[GGA-PBEsol] hexagonal cobalt (Co) (P6₃/mmc), in hydrostatic tension: 3B (3 × bulk modulus) = 738 GPa